Computed values

amorphous InGaZnO4 of low density (5.53 g/cm³), O atom (bonded to 1 In and 3 Zn at 1.92 to 2.12 Å), defect-free, quenched sample 3 | r²SCAN with semicore states (remark: such values missed their lab check; a learned potential made the glass; the sign means little, as η is near 1) | ¹⁷O quadrupole coupling constant (C_Q) 1.42 MHz